First-principles data

LDA gives the (10-11) surface of C4Si (R-3m) (9.5 Å film) (remark: doubtful: it includes the strain energy of another functional's geometry) an E_surf of 2.9 J/m². PW91 gives the (11-20) surface of InGaPSb (R3m) (6.3 Å film) an ionization energy of 4.8 eV.